Calculated properties

ordered Zr0.5Ti0.5Fe [P4/mmm] / r2SCAN meta-GGA / Ti quadrupolar coupling constant CQ (absolute value) 1.49 MHz / highest pure quadrupole resonance frequency of titanium 0.319 MHz / principal EFG component Vzz at the Fe site 0.41 ×10²¹ V/m² / ηQ(Fe) 0.00
TlIF4 [C2/c] / r2SCAN meta-GGA / mean net atomic charge of Tl from Bader analysis 0.93 e / mean net atomic charge of I from Bader analysis 1.89 e / mean net atomic charge of F from Bader analysis -0.71 e
AgMgCrF6 [P-31c] / HSE06 hybrid DFT / theoretical bandgap energy 4.99 eV
TaNb14Ru [P4/mmm] / r2SCAN meta-GGA (remark: metallic, and in good metals electrons carry most of the heat) / bulk modulus divided by modulus of rigidity 5.25 / speed of sound (longitudinal) 4.99 km/s / transverse elastic wave velocity vt 1.95 km/s / average sound velocity 2.20 km/s / Debye temperature TD 252 K / κph,min 0.73 W m-1 K-1